First-principles data

crystal	space group	system	measured	functional	computed band gap Eg [eV]
lanthanum aluminum oxide (LaAlO3)	R3m	on the lattice of InAlO3	unstrained LaAlO3 (perovskite, R-3c): band gap 5.6 eV	DFT (r2SCAN)	3.42
gallium aluminum phosphide (Ga2AlP3)	P3m1	+2% uniaxial strain along [0001]	-	revPBE	1.64
SnGeSb2Se5	R3m	-	-	rev-vdW-DF2	0.00
MgLi2Si2O6	R-3	-	-	HSE06@PBE	5.28
NiCuHg2 intermetallic	P4/mmm	-	-	BLYP	0.00
Ge2Si3	Cm	at 3 GPa	-	DFT-PBE	0.46
VHI	P63/mmc	at 4 GPa	-	DFT-PBE	0.00
strontium zinc tin oxide (SrZnSn2O6)	R3	on the lattice of ZnCdSn2O6	-	hybrid DFT (HSE06)	3.55